DFT results

Na₂VS₂F [C2/m], under +3.38% shear between [010] and [100]
functional: DFT-LDA
density of states within about 0.4 eV of the Fermi energy: 0.458 states/eV per atom
highest spin magnetic moment among all atomic sites: 1.221 Bohr magnetons

IrSn [R-3m]
functional: DFT (PBEsol)
density of states within about 0.4 eV of the Fermi energy: 0.602 states/eV per atom
relative total energy (Cmcm phase taken as zero): 297.6 meV per atom

Cr2B [Fddd], +1.2% biaxial strain in the (001) plane
functional: DFT (PBEsol)
density of states within about 0.4 eV of the Fermi energy: 0.823 states/eV per atom
strain-induced change in total energy: 5.327 meV per atom
half-trace of the in-plane stress tensor (compression negative): 7.665 GPa

C4N5Se3 [P-1], at 4.5 GPa
functional: TM
density of states within about 0.4 eV of the Fermi energy: 0.155 states/eV per atom

Mo₅Ge₃ [I4/mcm], under +2.25% shear between [100] and [001]
functional: vdW-DF3-opt2
density of states within about 0.4 eV of the Fermi energy: 0.689 states/eV per atom

ZrSn₃S₅Te₃ [P3m1], under 0.5 GPa
functional: TM
density of states within about 0.4 eV of the Fermi energy: 0.244 states/eV per atom

ZrSn₃S₆Te₂ [P3m1]
functional: HSE06+D3(BJ)
density of states within about 0.4 eV of the Fermi energy: 0.128 states/eV per atom

Fe3B [I-42m], -2.4% biaxial strain in the (100) plane
functional: hybrid DFT (HSE06)
density of states within about 0.4 eV of the Fermi energy: 0.315 states/eV per atom
spin polarization near the Fermi level: -37.56 %
highest spin magnetic moment among all atomic sites: 3.035 Bohr magnetons